DFT results

LaCu2F6 in C2/m, monoclinic, (1 1 0) face, 7.4 Å film | WC | ionisation energy 5.61 eV
KMnF3, (100) film, about 9 Å thick, with Br for the outermost F | LDA | ionisation energy 5.34 eV
SnZrS3 in Pnma, orthorhombic, (0 1 0) face, 3.7 Å film | SG4 | ionisation energy 6.09 eV
K3LaBr6 in R-3, (11-20) surface, 4.1 Å film | SOGGA | ionisation energy 5.83 eV